When double perovskite NiMnIn2O6 is calculated with r2SCAN+U, the bulk modulus is 194 GPa.